{"formula": "Cs2K2BeSb2", "sg": "R-3m", "case": "on the lattice of Cs2K2BeAs2", "xc": "DFT-PBEsol", "computed smallest direct gap [eV]": 1.420}
{"formula": "tetragonal NiRb2Br5", "sg": "I4mm, tetragonal", "case": "keeping the Cs2NiBr5 lattice", "xc": "DFT-r2SCAN", "net magnetic moment μ [Bohr magnetons per atom]": 0.12}
{"formula": "cubic Hg3SrF8", "sg": "Pm-3m, cubic", "xc": "DFT (LDA)", "remark": "doubtful: the cell and its end members may not have kept one structure", "enthalpy of mixing ΔH_mix from the Fm-3m end members SrF2 and HgF2 [meV atom⁻¹]": -4.336}
{"formula": "rhombohedral Ni4BaO8", "sg": "R-3m, rhombohedral", "xc": "DFT-HSE06", "remark": "doubtful", "computed bandgap [eV]": 1.35}
{"formula": "LiIn2SbTe2", "sg": "I-4m2", "case": "+1.5% biaxial strain in the (110) plane", "xc": "DFT-HSE06", "lowest optical phonon frequency at Γ (imaginary shown as negative) [1/cm]": 41.33}
{"formula": "orthorhombic Cd2SrO3", "sg": "Cmmm, orthorhombic", "xc": "DFT-r2SCAN", "density [g/cm³]": 6.182, "⟨dNN⟩ [Å]": 2.236, "lattice parameter along the a axis [Å]": 4.476, "cell length b [Å]": 12.66, "c [Å]": 3.417, "⟨dNN⟩ (Cd site, 4-fold coordination) [Å]": 2.201}
{"formula": "KScPo2", "sg": "P63/mmc", "xc": "vdW-DF-C09", "computed bandgap [eV]": 0.54}
{"formula": "monoclinic Ba2SiGeSe6", "sg": "C2, monoclinic", "xc": "DFT-HSE06", "avg. distance from Si to its 4 NNs [Å]": 2.271, "avg. distance from Ge to its 4 NNs [Å]": 2.350}